DFT results

* amorphous-phase InGaZnO<sub>4</sub>, O atom (bonded to 1 In and 3 Zn; 3.68 Å from the defect) at interstitial H (charge -1; as a hydroxyl; nearest metals Ga at 2.3 Å, Ga at 2.5 Å, Zn at 2.8 Å, In at 2.9 Å and In at 3.0 Å): HSE06 on r2SCAN geometries (remark: such values missed their lab check; a learned potential made the glass; it may ionize in a larger cell; metals trap two of the electrons, and in HSE06 such forms are almost never as stable as charge +1; includes a lasting rearrangement of the glass) quadrupole coupling C_Q of ¹⁷O 1.96 MHz